compound, space group, method, result
BaAl₄Se₇, "Pmn2₁, #31", r²SCAN + SOC, spin-orbit-induced spin splitting in the valence band 0.00 meV; conduction-band spin splitting 0.00 meV
GaPOS3, P1, r²SCAN + SOC, spin-orbit-induced spin splitting in the valence band 14 meV; conduction-band spin splitting 10 meV
AgAl₂O₂(AsO₄), "C2/c, #15", r²SCAN + SOC, spin-orbit-induced spin splitting in the valence band 0.00 meV; valence-band spin-splitting constant 0.00 eV Å; conduction-band spin splitting 0.00 meV; conduction-band spin-splitting coefficient α 0.00 eV Å
AgPS₂, "C2/c, #15", r²SCAN + SOC, spin-orbit-induced spin splitting in the valence band 0.00 meV; valence-band spin-splitting constant 0.00 eV Å; conduction-band spin splitting 0.00 meV; conduction-band spin-splitting coefficient α 0.00 eV Å
NaAgS₂O₃·H₂O, "Pc, #7", r²SCAN + SOC, spin-orbit-induced spin splitting in the valence band 58 meV; valence-band spin-splitting constant 0.41 eV Å; conduction-band spin splitting 0.00 meV
Na2BaH4, Cmcm, r²SCAN + SOC, spin-orbit-induced spin splitting in the valence band 0.00 meV; valence-band spin-splitting constant 0.00 eV Å; conduction-band spin splitting 0.00 meV; conduction-band spin-splitting coefficient α 0.00 eV Å
RbLiSe, "P4/nmm, #129", r²SCAN + SOC, spin-orbit-induced spin splitting in the valence band 0.00 meV; valence-band spin-splitting constant 0.00 eV Å; conduction-band spin splitting 0.00 meV; conduction-band spin-splitting coefficient α 0.00 eV Å
Ba₃As₁₄, "P2₁/c, #14", r²SCAN + SOC, spin-orbit-induced spin splitting in the valence band 0.00 meV; valence-band spin-splitting constant 0.00 eV Å; conduction-band spin splitting 0.00 meV; conduction-band spin-splitting coefficient α 0.00 eV Å
Na₂C₂O₄, "P2₁/c, #14", r²SCAN + SOC, spin-orbit-induced spin splitting in the valence band 0.00 meV; valence-band spin-splitting constant 0.00 eV Å; conduction-band spin splitting 0.00 meV; conduction-band spin-splitting coefficient α 0.00 eV Å
CaZrGeO₅, "C2/c, #15", r²SCAN + SOC, spin-orbit-induced spin splitting in the valence band 0.00 meV; valence-band spin-splitting constant 0.00 eV Å; conduction-band spin splitting 0.00 meV; conduction-band spin-splitting coefficient α 0.00 eV Å
KLiCeO₃, "P2₁/m, #11", r²SCAN + SOC, spin-orbit-induced spin splitting in the valence band 0.00 meV; valence-band spin-splitting constant 0.00 eV Å; conduction-band spin splitting 0.00 meV; conduction-band spin-splitting coefficient α 0.00 eV Å
B₂TeO₅, "C2/c, #15", r²SCAN + SOC, spin-orbit-induced spin splitting in the valence band 0.00 meV; valence-band spin-splitting constant 0.00 eV Å; conduction-band spin splitting 0.00 meV; conduction-band spin-splitting coefficient α 0.00 eV Å
SrHgGeS4, Ama2, r²SCAN + SOC, spin-orbit-induced spin splitting in the valence band 0.00 meV; conduction-band spin splitting 0.00 meV; conduction-band spin-splitting coefficient α 0.10 eV Å
C₁₈H₇F₅, "C2/c, #15", r²SCAN + SOC, spin-orbit-induced spin splitting in the valence band 0.00 meV; valence-band spin-splitting constant 0.00 eV Å; conduction-band spin splitting 0.00 meV; conduction-band spin-splitting coefficient α 0.00 eV Å
Sr₆S₅, "C2/m, #12", r²SCAN + SOC, spin-orbit-induced spin splitting in the valence band 0.00 meV; valence-band spin-splitting constant 0.00 eV Å; conduction-band spin splitting 0.00 meV; conduction-band spin-splitting coefficient α 0.00 eV Å
K₄PbF₆, "R-3c, #167", r²SCAN + SOC, spin-orbit-induced spin splitting in the valence band 0.00 meV; valence-band spin-splitting constant 0.00 eV Å; conduction-band spin splitting 0.00 meV; conduction-band spin-splitting coefficient α 0.00 eV Å
Lu(TeO3)F, P21/m, r²SCAN + SOC, spin-orbit-induced spin splitting in the valence band 0.00 meV; valence-band spin-splitting constant 0.00 eV Å; conduction-band spin splitting 0.00 meV; conduction-band spin-splitting coefficient α 0.00 eV Å
Mo₃Se₄S₂, "P3m1, #156", r²SCAN + SOC, spin-orbit-induced spin splitting in the valence band 0.00 meV; conduction-band spin splitting 3 meV
SrCd5Cl12, C2/m, r²SCAN + SOC, spin-orbit-induced spin splitting in the valence band 0.00 meV; valence-band spin-splitting constant 0.00 eV Å; conduction-band spin splitting 0.00 meV; conduction-band spin-splitting coefficient α 0.00 eV Å
Ca₃SbP, "Pmmn, #59", r²SCAN + SOC, spin-orbit-induced spin splitting in the valence band 0.00 meV; valence-band spin-splitting constant 0.00 eV Å; conduction-band spin splitting 0.00 meV; conduction-band spin-splitting coefficient α 0.00 eV Å
Ba₃ThSe₅S₂, "Imm2, #44", r²SCAN + SOC, spin-orbit-induced spin splitting in the valence band 86 meV; conduction-band spin splitting 0.00 meV
P2-NaCoO₂, "P6₃/mmc, #194", r²SCAN + SOC, spin-orbit-induced spin splitting in the valence band 0.00 meV; valence-band spin-splitting constant 0.00 eV Å; conduction-band spin splitting 0.00 meV; conduction-band spin-splitting coefficient α 0.00 eV Å
CsTl₂PBr₆, "R3m, #160", r²SCAN + SOC, spin-orbit-induced spin splitting in the valence band 46 meV; conduction-band spin splitting 6 meV; conduction-band spin-splitting coefficient α 0.26 eV Å
BaSr₃Zr₄Se₁₂, "Pm, #6", r²SCAN + SOC, spin-orbit-induced spin splitting in the valence band 0.00 meV; conduction-band spin splitting 0.00 meV